{"compound": "AgCs2H6Sc", "space_group": "Fm-3m, No. 225", "method": "PBEsol", "calculated band gap [eV]": 1.44}
{"compound": "F6PtTl2", "space_group": "P-3m1, No. 164", "method": "DSH", "calculated band gap [eV]": 5.20}
{"compound": "Cl6InY", "space_group": "C2/c, No. 15", "method": "HSE06+D3(BJ)", "calculated band gap [eV]": 5.01}
{"compound": "C7H7IN2O", "space_group": "P-1, No. 2", "method": "LDA", "calculated band gap [eV]": 1.89}